Formula; Symmetry; System; Method; Result
In₂GaBP₄; Pmm2; -; r²SCAN; theoretical band gap 0.75 eV
CdHg₂ZnS₄(100) surface; I4̄2m; film 5.7 angstroms in thickness; HSE06; valence band maximum below the vacuum level 6.87 eV
michenerite (PdBiTe); -; -; PBEsol; ΔHf -0.36 eV per atom
Hf₃FeRh₂; P4/mmm; -; PET-OMat-S (machine-learned potential); ΔHf -0.68 eV per atom